Computed values

1. Cs2CaGeBr6 (P6_3mc, no. 186): r2SCAN+rVV10 calculated density 4.05 g/cc, cohesion energy 3.39 eV per atom
2. AgPH2Se2 (C2/m): rev-vdW-DF2 calculated density 4.46 g/cc, decomposition energy ΔEd (compound minus competing phases) 7 meV atom⁻¹
3. Sr2AgAuGe2 (P-6m2, no. 187): GGA-PBE calculated density 6.59 g/cc, decomposition energy ΔEd (compound minus competing phases) 9 meV atom⁻¹, cohesion energy 3.25 eV per atom, DOS at the Fermi level 0.79 per eV per atom
4. chalcopyrite cadmium silicon diarsenide: r²SCAN calculated density 5.04 g/cc; vs experiment: density 5.12 g/cm³ (chalcopyrite, 298 K, X-ray)